| Compound | Symmetry | Case | Method | Remark | CBM effective mass [m_e] |
|---|---|---|---|---|---|
| ScGe2TaO6 | Fm-3m, #225 | at p = 4.5 GPa | GGA-PBEsol | - | 0.27 |
| Mg6GeZnSe8 | C2/m, #12 | - | LDA | - | 0.24 |
| MgZnCl4 | C2/m, #12 | (100) in-plane biaxial strain of +0.8% | PBE+D3(BJ) | - | 0.47 |
| TiSi3O8 | P3, #143 | at p = 1.5 GPa | WC | - | 3.40 |
| HfTiC2O8 | I-4m2, #119 | at p = 1.5 GPa | vdW-DF-cx | doubtful | 3.54 |
| GePN3 | Amm2, #38 | - | LDA | - | 0.43 |
| Rb3CsCl3I | Pm-3m, #221 | under uniaxial strain of +1% in the [110] direction | LDA | - | 0.37 |
| CsKBrI | P4mm, #99 | - | GGA-PBEsol | - | 0.36 |
| CsCuCl3 (cesium copper trichloride) | C222_1, #20 | (001) in-plane biaxial strain of -1% | BLYP+D3 | doubtful: the gap is so narrow that the bands may be inverted | 2.93 |
| cubic perovskite calcium stannate | - | - | GGA-PBE | - | 0.20 |
| wurtzite AlP | P63mc | - | r²SCAN | - | 0.32 |
| Li2GeO3 (lithium metagermanate) | Cmc2_1, #36 | +1% biaxial (010) strain at constant perpendicular cell length | r²SCAN | - | 0.53 |
| BaPbHf2O6 | Amm2 | - | GGA-PBE | - | 0.90 |
| Tl3AsSe3 (thallium arsenic selenide) | R3m, #160 | - | GGA-PBEsol | doubtful: the gap is so narrow that the bands may be inverted | 0.22 |
| KLaSiS4 | P2_1/m, #11 | +2.4% biaxial (001) strain at constant perpendicular cell length | r²SCAN | - | 1.59 |
| GaBN2 | Pmm2, #25 | lattice parameters set to AlBN2 values | vdW-DF | - | 0.53 |